Crystal  Space group  Functional  avg. NN distance at the Ti site (16 neighbors) [Å]
monoclinic Ti4Ir7Co  C2/m, #12  PBEsol  2.988